- calcium-doped Hf0.5Zr0.5O2 in the polar Pca2_1 phase, Ca on 9.38% of cation sites with compensating V_O on 4.69% of O sites, stress-free, one quasi-random Zr15Hf14Ca3O61 cell, lowest unconstrained path found for polarization reversal in 32 formula units: HSE06 on r2SCAN+rVV10 geometries (remark: a more distorted form of the stress-free polar phase is lower) calculated E_gap (at the transition state) 5.26 eV
- Si–N bond scission by N(CH3)4⁺/OH⁻ in water for the Si(OH)3-NH2 cluster model of silicon nitride, 3 further explicit waters, etchant at 1 mol/L, its parts already together, associative path: ωB97M-V/SMD//B3LYP-D4 (remark: this method missed its lab check) electronic energy of the reactant complex relative to the isolated reactants -80.3 kJ/mol, ΔE_elec of TS1 (Si-O formation) vs. separated reactants -34.7 kJ/mol, electronic energy ΔE of the first intermediate (an adduct) with the separated reactants as zero -70.0 kJ/mol, electronic energy change from the isolated reactants to transition state 2 (hydrogen transfer) -50.1 kJ/mol, Eel(INT2, adduct) − Eel(separated reactants) -86.4 kJ/mol, electronic energy change from the separated reactants to transition state 3 (hydrogen transfer) -78.7 kJ/mol
- silanol-terminated SiO2 (α-cristobalite, (101) face) with 4.9 single ≡Si–OH sites per nm², Ga atom (bonded to O of the surface) of reacted GaMe (split into GaHO (with OH from the slab, with no bond to the surface) and CH3 (on Si)), coverage 0.61 per nm²: PBEsol ΔSCF on r2SCAN+rVV10 geometries (remark: not checked against measurements; other products may be lower) core-level Ga 2p3/2 binding-energy shift (relative to Ga bonded to C in gaseous GaMe) -0.43 eV
- amorphous In-Ga-Zn oxide (In:Ga:Zn = 3:1:2), 15 O atoms (those within 4 Å of the defect) at an O vacancy holding one H (charge -1; as H on metal; the missing O was bonded to 4 In; nearest metals In at 1.9 Å, In at 2.0 Å, In at 2.3 Å, In at 2.3 Å and Ga at 3.5 Å): DFT (r2SCAN) (remark: not checked against measurements; a learned potential made the glass; metals trap two of the electrons, and in HSE06 such forms are almost never as stable as charge +1; without the cell's charged background, about 0.2 eV higher per unit of positive charge) mean O 1s ΔBE (initial state, same atoms, defective minus defect-free) -0.14 eV
- titanium at the coincidence-lattice interface of iridium (111) with the (0001) face of β-phase Si3N4, one solute atom per 1.60 nm², matched at 25:3 surface cells, rotated by 30°, Si3N4 strained by 3.2% and 3.2%: DFT (r2SCAN) (remark: not checked against measurements; an idealized interface, with no sites tried inside the Si3N4) surface segregation energy E_seg^surf relative to substitution in bulk Ir, solute on the Ir fracture surface (negative if bound) -0.40 eV
- amorphous In-Ga-Zn oxide (In:Ga:Zn = 2:1:1), O atom (bonded to 1 In, 1 Ga and 1 Zn; 2.45 Å from the defect) at interstitial H (charge -1; as H on metal; nearest metals Zn at 1.6 Å, Ga at 1.8 Å, In at 3.0 Å, In at 3.2 Å and Zn at 3.3 Å): DFT (r2SCAN) (remark: such values missed their lab check; a learned potential made the glass; usually not the lowest form at this charge) nuclear quadrupole coupling constant C_Q of ¹⁷O 5.13 MHz, quadrupole asymmetry parameter η 0.26
- Ti(OiPr)4 adsorbed on hydroxylated α-Al2O3(0001), with 15.3 bridging OH per nm², coverage 0.73 per nm², intact: rev-vdW-DF2//r2SCAN+rVV10 (remark: not checked against measurements) Ead (negative values indicate attraction to the surface) -1.44 eV
- InGaZnO4 in the amorphous state, O atom (bonded to 2 In and 2 Ga; 3.22 Å from the defect) at interstitial H (charge -1; as H on metal; nearest metals Ga at 1.6 Å, In at 2.5 Å, In at 2.8 Å, In at 3.1 Å and Ga at 3.2 Å): DFT (r2SCAN) (remark: such values missed their lab check; a learned potential made the glass; usually not the lowest form at this charge) nuclear quadrupole coupling constant C_Q of ¹⁷O 3.74 MHz, quadrupole asymmetry parameter η 0.77
- amorphous Ta2O5 with 4.7 OH per nm², reaction O-H* + Hf(NMe2)4 → O-Hf(NMe2)3* + HNMe2 (Hf(NMe2)4 = tetrakis(dimethylamido)hafnium) at a full inhibitor layer of butanethiol (bound by BuSH + OH* → C4H9S* + H2O; 3.1 per nm²), 1.27 nm² cell: r2SCAN+rVV10 (remark: not checked against measurements; from a constrained structure, not a true saddle; one patch of a glass that a learned potential made; the slab has a lower form) ΔE‡ relative to the separated reactants -0.70 eV, barrier height measured from the adsorbed state 0.86 eV
- yttrium- and niobium-codoped HfO2, space group Pbcn (No. 60), cation-site fractions 3.12% Y and 3.12% Nb, stress-free, one quasi-random Hf30YNbO64 cell: DFT (r2SCAN) (remark: not checked against measurements) total energy relative to the ferroelectric orthorhombic phase (Pca21) 19.1 meV per formula unit
- the gas-phase dissociation GeF(OH)2⁻ → GeF(OH) + OH⁻: ωB97M-V//ωB97X-D3(BJ) (remark: not checked against measurements) dissociation energy (T = 0 K) 3.11 eV
- aluminum (No. 225), [011] step on the (100) surface, unreconstructed, one layer high, from the vicinal (11 -1 1) surface with terraces 15.6 Å wide: DFT-PBEsol reduction in step energy per period due to relaxation 31 meV, broken-bond count per step-edge repeat length (terrace contribution subtracted, neighbour cut-off 3.41 Å) 1, unit cell length along the step edge 2.84 Å, height of the surface step 2.01 Å